Simulation summary

| Crystal | Symmetry | Case | Functional | Bader charge of the S atom (defect charge 0) [e] |
|---|---|---|---|---|
| rhombohedral dibismuth triselenide | R-3m, No. 166 | S dopant on a Se site (S_Se), at the 3a Wyckoff position with 6 Bi nearest neighbours, average distance 3.07 Å | r2SCAN+rVV10 | -1.02 |